Relaxed structures from a DFT study of an Al vacancy near the interface of Si3N4 on the polar faces of Al0.25Ga0.75N

They can include metastable forms and reference structures, such as a clean host or a free molecule. Learned potentials proposed many of the starting structures, and made any amorphous part.

A periodic cell (Al19Ga55H21N146Si50, charge +3), relaxed in r2SCAN:
291
Lattice="11.4786 0 0 -0.4415 11.4701 0 -0.3003 -0.2072 23.7841" pbc="T T T"
H 7.346 10.245 0.009
N 0.907 1.105 0.308
N 9.965 1.08 0.291
N 0.041 6.666 0.531
N 9.181 4.4 0.673
N 6.996 1.989 0.8
N 3.827 2.725 0.819
N 0.787 3.643 0.836
N 6.099 5.034 0.761
N 2.142 8.901 0.821
N 10.561 9.676 0.808
N 4.291 11.069 0.762
N 1.55 0.348 0.852
N 8.293 7.355 0.913
N 5.246 8.04 0.904
N 3.123 5.803 0.972
N 7.47 10.381 1.002
Ga 8.806 2.461 1.189
Ga 10.117 7.821 1.323
Al 9.239 10.98 1.288
Ga 6.605 0.269 1.403
Ga 5.731 3.222 1.405
Ga 10.958 4.841 1.407
Ga 7.853 5.55 1.45
Ga 1.784 7.015 1.369
Ga 3.678 0.99 1.533
Ga 2.528 4.097 1.456
Al 4.787 6.27 1.459
Ga 3.922 9.311 1.503
Al 0.778 9.936 1.507
Ga 6.987 8.611 1.555
N 8.871 2.485 3.223
N 9.267 10.964 3.213
N 10.982 4.815 3.326
N 10.117 7.836 3.282
N 0.868 10.125 3.325
N 6.522 0.202 3.35
N 3.437 0.953 3.384
N 5.678 3.309 3.357
N 2.569 4.039 3.406
N 7.839 5.532 3.368
N 4.832 6.323 3.374
N 1.738 7.128 3.361
N 3.903 9.32 3.418
N 6.963 8.613 3.457
Ga 10.22 1.254 3.938
Ga 7.044 2 3.921
Al 3.045 5.83 3.93
Ga 10.526 9.643 3.946
Ga 1.597 0.526 3.999
Ga 3.916 2.782 4.013
Ga 0.808 3.48 3.988
Ga 9.216 4.267 3.952
Al 6.102 5.053 3.983
Ga -0.024 6.593 4
Ga 8.341 7.33 3.984
Al 5.231 8.072 4.025
Al 2.155 8.861 4.02
Ga 7.471 10.443 3.969
Ga 4.354 11.124 4.055
N 3.004 5.84 5.848
N 1.706 0.458 5.93
N 10.126 1.225 5.893
N 7.007 1.952 5.888
N 3.907 2.743 5.934
N 0.786 3.531 5.935
N 9.261 4.291 5.898
N 6.114 5.038 5.861
N -0.02 6.553 5.942
N 8.346 7.354 5.912
N 5.198 8.128 5.896
N 2.17 8.853 5.902
N 10.549 9.646 5.879
N 7.437 10.455 5.912
N 4.376 11.13 5.984
Al 6.564 0.212 6.533
Ga 8.778 2.493 6.512
Ga 5.69 3.253 6.537
Ga 2.582 4.05 6.537
Al 10.987 4.797 6.527
Ga 7.884 5.55 6.5
Ga 4.783 6.315 6.523
Al 1.728 7.088 6.502
Ga 10.121 7.865 6.537
Ga 6.989 8.64 6.505
Al 3.903 9.361 6.537
Ga 9.223 10.916 6.545
Ga 3.471 0.963 6.589
Ga 0.392 1.738 6.604
Ga 0.837 10.135 6.574
N 6.545 0.21 8.432
N 11.001 4.785 8.421
N 7.836 5.548 8.433
N 1.735 7.091 8.387
N 6.954 8.622 8.444
N 3.929 9.327 8.419
N 3.432 0.998 8.539
N 8.769 2.494 8.453
N 5.641 3.276 8.492
N 2.62 4.002 8.493
N 4.834 6.311 8.479
N 10.115 7.907 8.474
N 0.855 10.189 8.535
N 9.223 10.912 8.491
N 0.428 1.697 8.556
Ga 9.207 4.305 9.027
Al 6.116 5.027 9.046
Ga -0.033 6.598 9.028
Ga 8.322 7.356 9.011
Al 5.232 8.086 9.028
Ga 10.093 1.23 9.121
Ga 6.992 1.991 9.09
Al 3.909 2.753 9.109
Ga 0.849 3.517 9.144
Ga 3.03 5.811 9.093
Ga 2.162 8.851 9.118
Ga 7.439 10.403 9.079
Ga 4.321 11.129 9.07
Al 1.729 0.45 9.188
Ga 10.564 9.688 9.192
N 6.135 4.997 10.944
N 8.348 7.379 10.921
N 5.216 8.081 10.917
N 3.91 2.761 11.016
N 9.199 4.308 10.951
N 2.974 5.834 11.05
N -0.013 6.638 10.952
N 7.44 10.405 11.039
N 4.269 11.044 11.01
N 1.7 0.454 11.117
N 10.077 1.292 11.064
N 7.045 1.973 11.063
N 0.826 3.495 11.146
N 2.183 8.799 11.085
N 10.563 9.751 11.211
Ga 10.967 4.865 11.523
Ga 4.796 6.269 11.544
Ga 6.476 0.157 11.576
Al 8.791 2.574 11.578
Ga 5.685 3.226 11.619
Ga 7.869 5.618 11.566
Ga 10.101 7.898 11.591
Ga 6.989 8.595 11.554
Al 3.932 9.261 11.601
Ga 3.493 0.961 11.713
Al 0.356 1.706 11.666
Al 1.671 7.065 11.67
Ga 2.611 4.05 11.766
Ga 9.136 11.021 11.753
Ga 0.944 10.111 11.858
H 0.23 1.525 13.249
H 3.801 1.144 13.303
N 6.102 -0.014 13.409
N 8.926 2.947 13.386
N 6.971 8.289 13.448
N 10.778 5.201 13.451
N 8.062 5.777 13.492
N 5.013 6.102 13.455
N 9.985 7.807 13.49
N 1.397 7.13 13.554
N 4.051 8.684 13.556
N 5.584 3.138 13.74
N 2.976 4.274 13.685
N 9.024 -0.008 13.799
N 1.561 9.813 13.813
H 6.563 3.373 13.947
H -0.036 4.529 13.864
Si 9.134 4.564 13.933
H 4.255 9.62 13.947
Si 8.384 7.423 14.004
Si 5.484 7.628 14.041
Si -0.223 6.831 14.116
Si 4.6 4.646 14.228
H 0.441 2.667 14.29
Si 2.38 8.338 14.311
H 9.326 10.969 14.349
Si 5.601 1.326 14.411
Si 6.963 11.169 14.475
Si 8.833 1.715 14.555
N 0.538 3.404 15.006
N 7.25 1.371 15.131
Si 2.14 3.936 15.147
Si 0.884 10.598 15.101
N 1.523 0.804 15.367
N 10.66 10.652 15.522
N 9.182 4.329 15.604
N 3.327 2.777 15.733
N 8.457 7.861 15.709
N 4.648 0.485 15.754
N 10.084 1.843 15.764
N 5.68 7.65 15.753
N 6.574 10.172 15.783
N -0.39 6.796 15.869
Si 10.595 3.465 16.027
N 4.725 4.84 15.956
N 2.803 8.044 16.007
Si -0.115 0.812 16.121
Si 3.019 1.177 16.12
H 9.021 5.126 16.204
N 1.947 5.278 16.263
Si 7.027 8.585 16.29
Si 9.795 7.589 16.744
Si 4.369 7.934 16.748
N 1.272 10.024 16.741
Si 4.554 3.359 16.848
Si 5.261 10.876 16.761
H 6.422 2.063 16.922
Si 0.48 5.762 17.011
Si 3.448 5.411 17.059
Si -0.379 10.204 17.142
Si 2.492 9.171 17.449
N 4.226 9.59 17.367
N 11.063 4.219 17.466
N 5.688 2.355 17.577
H 6.792 6.056 17.7
N 2.588 1.36 17.777
N 10.291 8.919 17.787
N -0.144 0.324 17.852
N 9.387 6.447 17.947
N 6.835 0.119 18.021
N 4.055 6.713 17.955
N 7.069 8.762 18.003
H 1.919 0.675 18.108
N 3.495 4.009 18.052
N 0.591 6.753 18.448
H 8.74 2.143 18.46
Si 7.916 5.998 18.647
Si 7.356 10.358 18.723
Si 2.657 2.739 18.792
Si 10.044 3.89 18.899
Si 5.909 1.269 19.008
N 9.624 2.211 18.959
N 8.342 4.434 19.188
Si 10.553 6.519 19.23
N 2.098 8.855 19.18
Si 10.345 0.694 19.26
N 8.964 10.675 19.332
Si 10.092 9.309 19.481
Si 6.485 8.128 19.564
Si 4.263 6.287 19.678
N 4.962 -0.059 19.809
N 1.281 3.039 19.81
Si 1.597 7.274 19.791
N 10.913 4.983 19.927
N 3.795 2.315 19.98
N 5.42 4.912 20.009
N 2.556 5.865 20.12
N 7.496 6.878 20.107
N 4.878 7.926 20.126
N 6.386 2.481 20.221
N 9.883 7.785 20.173
N 6.612 9.756 20.156
Si 7.111 4.047 20.292
N 2.118 0.331 20.351
N -0.048 9.897 20.443
Si 1.695 10.074 20.414
Si 1.107 4.662 20.47
Si 3.75 0.749 20.638
Si 4.886 3.382 20.605
Si 4.761 9.73 20.645
Si 1.099 1.615 20.89
H -0.413 10.72 20.947
N 10.965 0.942 20.978
Si 8.683 7.394 21.339
N 0.685 7.378 21.399
H 0.151 8.246 21.365
N 3.108 9.883 21.522
Si 7.23 10.118 21.743
N 8.285 0.333 21.831
H 7.461 0.909 22.035
N 7.348 4.322 22.027
N 0.762 4.835 22.169
N 9.538 6.046 22.218
N 8.199 8.788 22.173
N 4.039 0.941 22.328
Si 9.731 1.269 22.326
N 4.514 3.656 22.266
N 5.506 10.142 22.252
N 1.677 2.32 22.375
N 10.102 3.041 22.368
H 5.473 6.15 22.39
Si -0.168 6.247 22.502
Si 8.963 4.406 22.685
Si 5.775 4.761 22.792
Si 4.035 10.827 22.782
Si 3.421 2.435 22.871
Si 0.358 3.363 22.941
H 1.897 8.66 23.583
H 10.207 9.426 23.568
H 7.927 7.294 23.687
H 4.983 7.891 23.667

A periodic cell (Al19Ga55H21N146Si50, charge +3), relaxed in r2SCAN:
291
Lattice="11.4786 0 0 -0.4415 11.4701 0 -0.3003 -0.2072 23.7841" pbc="T T T"
N 10.744 0.672 0.032
H 7.24 10.394 0.019
N 0.548 0.957 0.16
N 0.031 6.622 0.545
N 9.144 4.454 0.71
N 6.934 2.022 0.789
N 3.771 2.726 0.81
N 6.059 5.041 0.768
N 2.1 8.921 0.849
N 10.546 9.537 0.845
N 4.225 11.117 0.773
N 1.369 0.348 0.925
N 0.767 3.628 0.863
N 8.263 7.396 0.915
N 5.228 8.081 0.907
N 3.097 5.826 0.969
N 7.47 10.482 0.999
Al 9.297 10.86 1.294
Ga 6.507 0.309 1.44
Ga 3.276 0.953 1.401
Ga 8.485 2.774 1.42
Ga 5.597 3.226 1.41
Ga 10.964 4.846 1.425
Ga 1.763 7.045 1.382
Ga 10.11 7.753 1.361
Ga 2.504 4.114 1.455
Ga 7.784 5.632 1.456
Al 4.756 6.303 1.46
Ga 6.97 8.675 1.541
Ga 3.88 9.349 1.5
Al 0.741 10.027 1.505
N 9.265 10.978 3.2
N 3.367 0.956 3.329
N 8.815 2.52 3.292
N 10.951 4.823 3.341
N 10.085 7.819 3.313
N 6.485 0.225 3.371
N 5.631 3.316 3.361
N 2.534 4.046 3.409
N 7.799 5.549 3.374
N 4.805 6.339 3.376
N 1.715 7.123 3.374
N 6.941 8.644 3.445
N 3.874 9.332 3.418
N 0.84 10.099 3.355
Ga 10.245 1.275 3.935
Al 3.02 5.831 3.939
Ga 1.59 0.482 4.006
Ga 6.969 2.01 3.977
Ga 3.859 2.755 3.992
Ga 0.774 3.479 3.992
Ga 9.194 4.321 3.999
Al 6.06 5.061 3.99
Ga -0.04 6.595 4.023
Ga 8.305 7.351 3.997
Al 5.206 8.094 4.02
Al 2.131 8.856 4.026
Ga 10.515 9.632 3.959
Ga 7.448 10.469 3.97
Ga 4.288 11.153 4.027
N 1.675 0.458 5.939
N 10.098 1.234 5.891
N 6.975 1.963 5.917
N 3.878 2.74 5.925
N 0.762 3.535 5.942
N 9.237 4.307 5.926
N 6.089 5.043 5.867
N 2.985 5.842 5.856
N 8.318 7.362 5.922
N 5.179 8.137 5.894
N 2.15 8.852 5.912
N 10.521 9.648 5.891
N 7.415 10.468 5.912
N -0.04 6.556 5.962
N 4.345 11.14 5.97
Al 6.531 0.213 6.536
Ga 8.756 2.498 6.523
Ga 5.65 3.263 6.548
Ga 2.561 4.05 6.538
Al 10.972 4.802 6.547
Ga 7.852 5.562 6.518
Ga 4.761 6.326 6.528
Al 1.712 7.091 6.513
Ga 10.097 7.868 6.549
Ga 6.965 8.652 6.511
Al 3.882 9.37 6.534
Ga 9.201 10.924 6.549
Ga 3.444 0.966 6.593
Ga 0.368 1.741 6.609
Ga 0.815 10.132 6.581
N 6.526 0.211 8.435
N 10.988 4.786 8.436
N 7.818 5.553 8.446
N 1.722 7.091 8.397
N 6.94 8.627 8.449
N 3.916 9.331 8.419
N 3.416 0.999 8.544
N 8.753 2.498 8.46
N 5.62 3.281 8.5
N 2.606 4.002 8.496
N 4.82 6.316 8.485
N 10.099 7.908 8.483
N 0.84 10.188 8.542
N 9.208 10.916 8.495
N 0.412 1.699 8.562
Ga 9.191 4.309 9.037
Ga -0.045 6.601 9.039
Ga 8.307 7.36 9.023
Al 5.218 8.091 9.034
Ga 10.079 1.232 9.128
Ga 6.975 1.993 9.092
Al 3.892 2.753 9.118
Al 6.1 5.031 9.057
Ga 3.018 5.811 9.099
Ga 2.151 8.852 9.123
Ga 7.424 10.407 9.084
Ga 4.304 11.13 9.078
Al 1.713 0.45 9.193
Ga 0.837 3.517 9.152
Ga 10.549 9.69 9.198
N 8.341 7.378 10.931
N 5.212 8.083 10.923
N 3.902 2.758 11.023
N 9.19 4.309 10.959
N 6.128 4.996 10.953
N -0.018 6.638 10.961
N 7.434 10.406 11.043
N 4.262 11.043 11.018
N 1.69 0.452 11.121
N 10.068 1.292 11.068
N 7.037 1.973 11.065
N 2.969 5.832 11.056
N 2.181 8.796 11.088
N 0.82 3.494 11.155
N 10.556 9.749 11.216
Ga 10.961 4.864 11.529
Ga 6.471 0.157 11.58
Al 8.782 2.575 11.58
Ga 5.676 3.224 11.622
Ga 7.861 5.618 11.579
Ga 4.79 6.272 11.552
Ga 10.096 7.897 11.601
Ga 6.985 8.597 11.563
Al 3.928 9.261 11.61
Ga 3.482 0.958 11.724
Al 0.348 1.704 11.672
Al 1.668 7.063 11.676
Ga 2.608 4.048 11.773
Ga 9.131 11.02 11.758
Ga 0.941 10.107 11.861
H 3.78 1.134 13.307
H 0.22 1.527 13.255
N 6.115 -0.012 13.416
N 8.925 2.944 13.387
N 10.781 5.196 13.458
N 8.066 5.775 13.505
N 5.02 6.104 13.46
N 9.993 7.802 13.499
N 6.981 8.29 13.458
N 1.406 7.12 13.562
N 4.063 8.678 13.565
N 5.596 3.133 13.746
N 2.991 4.27 13.691
N 9.035 -0.017 13.798
N 1.584 9.8 13.807
H 6.578 3.369 13.939
H -0.03 4.525 13.866
Si 9.137 4.559 13.94
Si 8.393 7.421 14.016
H 4.26 9.616 13.956
Si -0.216 6.825 14.125
Si 5.496 7.628 14.051
Si 4.616 4.646 14.23
H 0.462 2.671 14.288
Si 2.395 8.325 14.319
H 9.341 10.96 14.342
Si 5.628 1.326 14.424
Si 6.976 11.16 14.48
Si 8.848 1.708 14.552
N 0.558 3.402 15.01
N 7.271 1.364 15.139
Si 0.914 10.587 15.094
Si 2.156 3.94 15.156
N 1.554 0.796 15.35
N 10.688 10.641 15.501
N 9.193 4.317 15.611
N 10.108 1.835 15.748
N 3.349 2.782 15.74
N 8.47 7.858 15.722
N 4.671 0.485 15.757
N 5.697 7.649 15.764
N 6.59 10.169 15.793
N -0.376 6.791 15.877
Si 10.612 3.459 16.026
N 4.747 4.846 15.955
N 2.82 8.035 16.015
Si -0.087 0.804 16.088
Si 3.047 1.174 16.108
H 9.036 5.116 16.211
N 1.965 5.275 16.274
Si 7.042 8.583 16.308
N 1.292 10.017 16.738
Si 4.59 3.365 16.849
Si 9.811 7.584 16.755
Si 4.386 7.935 16.759
Si 5.278 10.873 16.773
H 6.452 2.059 16.922
Si 0.497 5.759 17.019
Si 3.47 5.414 17.063
Si -0.361 10.195 17.125
N 4.24 9.589 17.375
N 11.076 4.217 17.464
Si 2.508 9.164 17.457
N 5.725 2.364 17.578
H 6.808 6.057 17.707
N -0.114 0.324 17.814
N 2.612 1.356 17.763
N 10.313 8.918 17.791
N 6.855 0.118 18.032
N 9.402 6.442 17.957
N 4.076 6.713 17.967
N 7.083 8.766 18.021
H 1.921 0.687 18.084
N 3.533 4.013 18.05
H 8.753 2.149 18.383
N 0.606 6.741 18.462
Si 7.929 5.999 18.657
Si 7.38 10.36 18.738
Si 2.702 2.738 18.775
N 9.62 2.208 18.912
Si 10.05 3.89 18.887
Si 5.928 1.277 19.015
Si 10.368 0.7 19.189
N 8.356 4.435 19.2
Si 10.567 6.508 19.243
N 2.113 8.843 19.191
N 8.993 10.683 19.326
Si 10.118 9.304 19.49
Si 6.512 8.132 19.587
Si 4.284 6.286 19.691
N 5.001 -0.073 19.819
N 1.333 3.044 19.786
Si 1.61 7.262 19.806
N 3.851 2.293 19.945
N 10.928 4.962 19.932
N 5.438 4.904 20.018
N 2.575 5.857 20.136
N 7.509 6.868 20.119
N 4.903 7.932 20.143
N 6.421 2.47 20.244
N 9.903 7.778 20.187
N 6.658 9.761 20.191
N 2.158 0.324 20.326
Si 7.122 4.046 20.3
Si 1.722 10.067 20.418
Si 1.129 4.646 20.473
N -0.021 9.889 20.458
Si 3.786 0.737 20.634
Si 4.912 3.369 20.61
Si 4.793 9.737 20.668
Si 1.153 1.621 20.847
N 11.015 0.977 20.861
H -0.378 10.722 20.941
Si 8.7 7.37 21.347
N 0.7 7.346 21.426
H 0.165 8.214 21.399
N 3.135 9.89 21.532
Si 7.269 10.091 21.793
N 8.385 0.291 22.008
H 7.579 0.923 21.982
N 7.34 4.315 22.045
Si 9.869 1.212 22.2
N 0.74 4.775 22.174
N 9.544 6.002 22.225
N 8.219 8.749 22.206
N 4.067 0.954 22.318
N 1.7 2.315 22.343
N 4.51 3.656 22.262
N 5.532 10.156 22.284
H 5.475 6.157 22.39
N 10.076 2.958 22.467
Si -0.165 6.206 22.516
Si 8.945 4.375 22.702
Si 5.759 4.766 22.793
Si 4.042 10.841 22.804
Si 3.416 2.434 22.865
Si 0.372 3.295 22.977
H 1.852 8.692 23.609
H 10.197 9.314 23.604
H 7.923 7.358 23.688
H 4.958 7.926 23.669

A periodic cell (Al19Ga55H21N146Si50, charge +3), relaxed in r2SCAN:
291
Lattice="11.4786 0 0 -0.4415 11.4701 0 -0.3003 -0.2072 23.7841" pbc="T T T"
H 7.332 10.275 0.01
N 9.998 1.102 0.296
N 0.041 6.667 0.527
N 9.181 4.405 0.672
N 6.997 1.996 0.796
N 3.826 2.73 0.825
N 0.791 3.659 0.829
N 6.094 5.038 0.759
N 2.143 8.919 0.806
N 10.563 9.69 0.789
N 4.281 11.081 0.765
N 8.296 7.365 0.909
N 5.248 8.051 0.903
N 1.478 0.503 0.957
N 3.122 5.819 0.968
N 7.471 10.399 1.003
Ga 8.805 2.467 1.183
N 0.695 1.251 1.327
Ga 10.121 7.835 1.315
Al 9.245 10.996 1.28
Ga 6.597 0.282 1.407
Ga 5.728 3.224 1.402
Ga 10.954 4.853 1.405
Ga 7.85 5.559 1.443
Ga 1.784 7.032 1.363
Ga 3.645 0.992 1.534
Ga 2.536 4.111 1.453
Al 4.787 6.28 1.456
Ga 6.991 8.624 1.55
Ga 3.923 9.321 1.502
Al 0.786 9.979 1.462
N 8.873 2.494 3.223
N 9.273 10.976 3.207
N 10.984 4.825 3.325
N 10.121 7.848 3.275
N 0.877 10.143 3.297
N 6.525 0.211 3.353
N 3.442 0.963 3.394
N 5.681 3.317 3.356
N 2.571 4.049 3.406
N 7.841 5.542 3.363
N 4.834 6.333 3.371
N 1.74 7.139 3.356
N 3.906 9.33 3.416
N 6.966 8.623 3.452
Ga 10.214 1.263 3.946
Ga 7.045 2.01 3.921
Ga 9.217 4.277 3.95
Al 3.047 5.84 3.927
Ga 10.536 9.656 3.933
Ga 1.62 0.52 4.026
Ga 3.92 2.79 4.014
Ga 0.812 3.495 3.993
Al 6.104 5.061 3.98
Ga -0.022 6.604 3.995
Ga 8.344 7.34 3.978
Al 5.234 8.082 4.021
Al 2.155 8.874 4.008
Ga 7.476 10.451 3.966
Ga 4.358 11.135 4.055
N 3.007 5.848 5.846
N 1.711 0.462 5.948
N 10.128 1.233 5.899
N 7.01 1.96 5.888
N 3.91 2.752 5.937
N 0.79 3.54 5.939
N 9.263 4.299 5.897
N 6.117 5.046 5.859
N -0.018 6.561 5.938
N 8.35 7.362 5.907
N 5.201 8.136 5.893
N 2.171 8.862 5.895
N 10.555 9.655 5.871
N 7.442 10.463 5.91
N 4.38 11.137 5.985
Al 6.569 0.219 6.532
Ga 8.779 2.502 6.514
Ga 5.694 3.262 6.537
Ga 2.586 4.059 6.539
Al 10.988 4.806 6.527
Ga 7.887 5.559 6.498
Ga 4.786 6.324 6.521
Al 1.731 7.097 6.498
Ga 10.124 7.874 6.532
Ga 6.991 8.647 6.502
Al 3.905 9.368 6.534
Ga 9.228 10.921 6.544
Ga 3.479 0.972 6.594
Ga 0.394 1.747 6.608
Ga 0.84 10.137 6.58
N 6.548 0.216 8.432
N 11.003 4.792 8.421
N 7.838 5.555 8.431
N 1.737 7.098 8.384
N 6.956 8.628 8.442
N 3.931 9.332 8.417
N 3.437 1.004 8.543
N 8.771 2.5 8.454
N 5.643 3.283 8.492
N 2.623 4.008 8.494
N 4.836 6.317 8.477
N 10.117 7.914 8.47
N 0.857 10.193 8.538
N 9.226 10.917 8.491
N 0.43 1.703 8.559
Ga 9.209 4.311 9.028
Al 6.119 5.034 9.046
Ga -0.031 6.605 9.027
Ga 8.325 7.362 9.01
Al 5.234 8.092 9.027
Ga 10.095 1.235 9.122
Ga 6.994 1.997 9.091
Al 3.912 2.76 9.111
Ga 0.851 3.524 9.145
Ga 3.032 5.818 9.092
Ga 2.165 8.856 9.12
Ga 7.441 10.407 9.078
Ga 4.325 11.133 9.07
Al 1.732 0.455 9.189
Ga 10.565 9.693 9.194
N 6.137 5.001 10.944
N 8.35 7.383 10.921
N 5.218 8.085 10.917
N 3.912 2.766 11.018
N 9.2 4.311 10.952
N 2.975 5.839 11.049
N -0.012 6.643 10.951
N 7.442 10.408 11.039
N 4.271 11.047 11.011
N 1.703 0.458 11.118
N 10.078 1.296 11.064
N 7.046 1.976 11.064
N 0.827 3.499 11.147
N 2.185 8.803 11.086
N 10.565 9.755 11.212
Ga 10.968 4.869 11.524
Ga 4.797 6.272 11.545
Ga 6.478 0.16 11.577
Al 8.792 2.578 11.578
Ga 5.687 3.231 11.621
Ga 7.87 5.622 11.566
Ga 10.102 7.902 11.594
Ga 6.99 8.598 11.555
Al 3.934 9.265 11.602
Ga 3.495 0.966 11.713
Al 0.358 1.71 11.666
Al 1.672 7.069 11.67
Ga 2.612 4.056 11.767
Ga 9.137 11.024 11.755
Ga 0.946 10.115 11.858
H 0.233 1.524 13.249
H 3.805 1.148 13.305
N 6.101 -0.014 13.41
N 8.927 2.947 13.386
N 6.972 8.289 13.45
N 10.779 5.202 13.452
N 8.064 5.778 13.493
N 5.013 6.102 13.457
N 9.986 7.809 13.492
N 1.397 7.131 13.554
N 4.052 8.684 13.558
N 5.584 3.139 13.739
N 2.974 4.279 13.684
N 9.022 -0.008 13.799
N 1.563 9.813 13.815
H 6.562 3.374 13.949
H -0.035 4.53 13.865
Si 9.135 4.564 13.934
H 4.256 9.62 13.949
Si 8.385 7.423 14.005
Si 5.485 7.627 14.042
Si -0.223 6.831 14.117
Si 4.598 4.646 14.23
H 0.44 2.663 14.29
Si 2.381 8.336 14.31
H 9.324 10.968 14.348
Si 5.596 1.327 14.41
Si 6.961 11.169 14.477
Si 8.831 1.715 14.555
N 0.538 3.401 15.005
N 7.248 1.37 15.129
Si 2.141 3.931 15.144
Si 0.88 10.592 15.102
N 1.518 0.798 15.369
N 10.656 10.646 15.524
N 9.184 4.327 15.604
N 3.329 2.768 15.723
N 8.457 7.859 15.711
N 4.647 0.481 15.756
N 10.082 1.84 15.764
N 5.681 7.648 15.754
N 6.574 10.171 15.785
N -0.39 6.793 15.87
Si 10.595 3.462 16.027
N 4.722 4.834 15.959
N 2.803 8.039 16.008
Si -0.12 0.807 16.124
Si 3.015 1.174 16.121
H 9.022 5.123 16.206
N 1.947 5.274 16.261
Si 7.026 8.583 16.293
Si 9.794 7.583 16.747
N 1.269 10.017 16.742
Si 4.543 3.352 16.848
Si 4.369 7.927 16.751
Si 5.263 10.874 16.765
H 6.416 2.061 16.93
Si 0.479 5.757 17.011
Si 3.446 5.404 17.063
Si -0.382 10.199 17.145
N 4.222 9.586 17.363
N 11.063 4.213 17.467
Si 2.49 9.165 17.453
N 5.675 2.344 17.579
H 6.794 6.048 17.7
N 2.576 1.357 17.774
N 10.29 8.913 17.79
N -0.149 0.318 17.853
N 9.388 6.44 17.948
N 6.832 0.116 18.027
N 4.054 6.708 17.958
N 7.063 8.759 18.005
H 1.902 0.675 18.102
N 3.486 4.004 18.053
N 0.592 6.749 18.448
H 8.736 2.14 18.462
Si 7.916 5.993 18.649
Si 7.352 10.354 18.728
Si 2.655 2.731 18.795
Si 10.044 3.884 18.901
Si 5.899 1.262 19.015
N 9.623 2.206 18.957
N 8.343 4.43 19.195
Si 10.554 6.514 19.231
N 2.099 8.847 19.183
Si 10.342 0.689 19.261
N 8.962 10.669 19.336
Si 10.091 9.302 19.485
Si 6.484 8.121 19.568
Si 4.263 6.277 19.682
N 4.96 -0.075 19.813
N 1.294 3.027 19.831
Si 1.598 7.266 19.794
N 10.922 4.976 19.925
N 3.81 2.297 19.964
N 5.417 4.903 20.014
N 2.556 5.857 20.123
N 7.495 6.872 20.107
N 4.877 7.918 20.13
N 6.388 2.475 20.223
N 9.884 7.778 20.174
N 6.611 9.748 20.163
Si 7.107 4.043 20.296
N 2.119 0.322 20.352
N -0.049 9.889 20.445
Si 1.695 10.066 20.419
Si 1.116 4.65 20.474
Si 3.75 0.739 20.639
Si 4.882 3.373 20.609
Si 4.76 9.721 20.654
Si 1.097 1.596 20.907
H -0.412 10.712 20.948
N 10.96 0.933 20.973
Si 8.683 7.385 21.337
N 0.689 7.367 21.401
H 0.151 8.233 21.369
N 3.107 9.873 21.528
Si 7.232 10.108 21.75
N 8.293 0.32 21.86
N 7.338 4.321 22.03
H 7.477 0.886 22.117
N 0.764 4.817 22.171
N 9.54 6.036 22.212
N 8.199 8.776 22.175
N 4.043 0.939 22.326
Si 9.743 1.267 22.326
N 4.491 3.648 22.265
N 5.505 10.138 22.26
N 1.64 2.255 22.419
N 10.093 3.042 22.359
H 5.453 6.144 22.386
Si -0.165 6.234 22.499
Si 8.957 4.402 22.682
Si 5.757 4.756 22.789
Si 4.032 10.826 22.786
Si 3.398 2.417 22.88
Si 0.349 3.341 22.935
H 1.914 8.67 23.569
H 10.192 9.435 23.55
H 7.928 7.309 23.683
H 4.984 7.902 23.666
